Simulation summary

According to HSE06+D3(BJ), a free-standing 2D crystal of NbS2 [P-6m2] (1-layer) (remark: doubtful: it includes the strain energy of another functional's geometry) has a formation energy of -1.10 eV per atom.
At the r2SCAN level, Cu4Ni3Co [Fmm2] shows a formation energy of 0.11 eV per atom.
At the PBEsol level, ZnHfMg [P4/nmm] shows a formation energy of -0.10 eV per atom.
At the r2SCAN level, TiCdTeO6 [P312] shows a formation energy of -1.92 eV per atom.
At the BEEF-vdW level, Sn3NbS8 [C2/m] (remark: doubtful: it includes the strain energy of another functional's geometry) shows a formation energy of -0.54 eV per atom.
At the PET-MAD-S 1.6 (machine-learned potential) level, ZnRh5Mo4 [P4/mmm] shows a formation energy of -0.22 eV per atom.
At the r2SCAN+SOC level, Ti3Ir2Pt [P4/mmm] (remark: doubtful: it includes the strain energy of another functional's geometry) shows a formation energy of -0.94 eV per atom.
At the MACE-MPA-0 (machine-learned potential) level, Cr2Ti2CN3 [R-3m] shows a formation energy of -1.01 eV per atom.